| compound | symmetry | case | functional | remark | result |
|---|---|---|---|---|---|
| zinc blende GaSb | F-43m | defect pair of a substitutional Be impurity at the Ga site and a Sb vacancy defect, charge +2, C3v symmetry, local vibrational mode: the 2nd highest of 2 | r²SCAN | - | harmonic frequency 268 cm^-1; harmonic frequency calculated in the 64-atom host supercell with one k-point 271 cm^-1 |
| NbN | P-6m2 | diffusion of interstitial Mn | PBEsol on r2SCAN geometries | not checked against measurements | 3D migration barrier 2.83 eV; dissolution energy of Mn at the rate-limiting saddle point (reference: bulk manganese) 9.57 eV |